Crystal  Symmetry  Case  Theory  Remark  Surface energy per unit area [J/m²]
Pb3STe2  I4/mmm  (100) surface, 6.7 Å film  GGA-PBE  doubtful: it includes the strain energy of another functional's geometry  0.35